Calculated properties

According to GGA-PBEsol, Co2ScTi [Fm-3m] has a mean atomic volume of 13.5 Å3/atom. At the GGA-PBEsol level, SrIrNiSb2 [P4/nmm] shows a mean atomic volume of 21.2 Å3/atom.